DFT results

DD-RSH-CAM run on cubic Sc2O3 [Ia-3], interstitial Ag (remark: the guest may have taken a host atom's site) finished: distance between Ag and its nearest neighbor O in the -1 charge state = 2.21 Å